compound, symmetry, theory, work function Φ [eV]
Pd4GeSb (110) surface, Pnma, RPBE, 4.43